Calculated properties

LDA run on ordered In₀.₅Ga₀.₅AlSe₃ [Cm] finished: mean distance from the Se site to its first shell of neighbours = 2.452 Å
PBEsol run on NbVSe₅ [Cm] finished: mean distance from the Se site to its first shell of neighbours = 2.466 Å
r2SCAN run on TaNbSe₅ [P2/m] finished: mean distance from the Se site to its first shell of neighbours = 2.563 Å
PBEsol run on HfSnGeSiSe8 [P2] finished: mean distance from the Se site to its first shell of neighbours = 2.376 Å
LDA run on Ni₆SbSe₂ [I4mm], using the Ni₆SbTe₂ cell parameters (remark: doubtful) finished: mean distance from the Se site to its first shell of neighbours = 2.458 Å
r2SCAN run on Ge₂Bi₂Se₅ [Cm] finished: mean distance from the Se site to its first shell of neighbours = 2.936 Å
PBEsol run on In₃Ag₅Se₄ [Cm] finished: mean distance from the Se site to its first shell of neighbours = 2.674 Å
PBEsol run on LiAgP₂Se₆ [C2] finished: mean distance from the Se site to its first shell of neighbours = 2.260 Å
PBE run on ordered Zr₀.₅Ti₀.₅Se₂ [P2₁/m] finished: mean distance from the Se site to its first shell of neighbours = 2.656 Å
r2SCAN run on SnGeSiSe6 [Cc] finished: mean distance from the Se site to its first shell of neighbours = 2.329 Å
PBE+D3(BJ) run on BiSbSe₃ [C2/m] finished: mean distance from the Se site to its first shell of neighbours = 2.904 Å
PBE run on Ta₃SbSe₁₀ [Pm] finished: mean distance from the Se site to its first shell of neighbours = 2.694 Å
r2SCAN run on InAlSe₃ [Cm] finished: mean distance from the Se site to its first shell of neighbours = 2.539 Å
PBE run on ordered InAl₀.₅Ga₀.₅Se₃ [Cm] finished: mean distance from the Se site to its first shell of neighbours = 2.613 Å
LDA run on Na₂H₂OSe [Pm] finished: mean distance from the Se site to its first shell of neighbours = 1.498 Å
PBEsol run on SbSe₂ [C2/c] finished: mean distance from the Se site to its first shell of neighbours = 2.726 Å